DFT results

Crystal	Space group	Method	Directional harmonic mean hole mass ⟨1/m_h*⟩⁻¹ [m_0]
rhombohedral CdAlPSe	R3m	LDA	0.278
trigonal SrCa2Te3	P-3m1	OFR2	0.353